Calculated properties

| compound | symmetry | system | functional | remark | result | measured |
|---|---|---|---|---|---|---|
| NbMoC2 | Pmm2 | +0.5% biaxial strain in the (001) plane | r2SCAN meta-GGA | - | distance from C to its farthest first-shell neighbor 2.274 Å; lattice strain Δd/d_0 of the (001) planes -0.333 % | - |
| Ti2Ni2InP | R3m | - | r2SCAN meta-GGA | doubtful: the gap is so narrow that the bands may be inverted | m_e* 0.68 m_e | - |
| Ti3MoN4 | Cmmm | - | DFT-LDA | doubtful: it includes the strain energy of another functional's geometry | ΔH_f -1.79 eV/atom | - |
| NaInI2O6 | Pc | -1.5% biaxial strain in the (001) plane | DFT (PBEsol) | doubtful | m_e* 0.87 m_e | - |
| zinc blende CdSe | - | - | DFT (PBE) | - | theoretical min. direct gap 0.489 eV | band gap = 1.7 eV (zincblende, 300 K) |
| CoCu2Ni | P3m1 | - | DFT (PBEsol) | - | near-Fermi-level density of states (DOS, window half-width ≈ 0.2 eV) 0.913 states/eV per atom; ⟨v_F⟩ 3.197 10⁵ m/s; spin polarisation near the Fermi level -62.17 %; largest local magnetic moment (spin contribution) 1.604 μB | - |
| Rb3LiV2O7 | C2221 | - | r2SCAN meta-GGA | - | total magnetic moment per atom 0.00 μ_B/atom | - |
| Pd2GeSi | Pmn21, #31 | - | r2SCAN meta-GGA | doubtful: it includes the strain energy of another functional's geometry | ΔH_f -0.46 eV/atom | - |
| TaIrS4 | P2/m, #10 | - | rev-vdW-DF2 | - | near-Fermi-level density of states (DOS, window half-width ≈ 0.2 eV) 0.241 states/eV per atom | - |
| Zr4C3N | Pm-3m | on the lattice of Ti4C3N | r2SCAN+rVV10 | - | near-Fermi-level density of states (DOS, window half-width ≈ 0.2 eV) 0.164 states/eV per atom | - |
| WMoS4 | - | isolated sheet, -1.5% uniaxial strain in its plane, at right angles to a shortest lattice vector | Stillinger-Weber (force field) | - | strain energy per atom 2.200 meV per atom; 2D uniaxial stress σ (positive in tension) -1.674 N/m | - |
| AgAsS2 | R-3 | - | DFT (PBEsol) | - | unit-cell parameter a 13.74 Å; unit cell dimension c 9.018 Å; calculated density 5.004 g/cc; average nearest-neighbor distance 2.339 Å | a = 13.967, c = 9.135 Å (trechmannite, synthetic, hexagonal axes), density = 4.77 g/cm³ (trechmannite, synthetic, X-ray density) |